| crystal | symmetry | theory | result |
|---|---|---|---|
| Al2 Co1 Fe1 (111) surface | P4/mmm | DFT (r2SCAN) | r²SCAN adsorption energy of O -1.06 eV; r²SCAN adsorption energy of C 2.00 eV; r2SCAN adsorption energy of C relative to that of O 3.05 eV |
| MgZn2N2 | P-3m1 | hybrid DFT (HSE06) | calculated minimum vertical gap between the valence and conduction bands 1.45 eV |
| N2 Ni1 W1 | P63/mmc | DFT (r2SCAN) | formation energy from the elements -0.26 eV per atom |
| F11 H8 N3 O2 Zn8 (101) surface | Pm | DFT (r2SCAN) | E_surf 0.35 J m⁻² |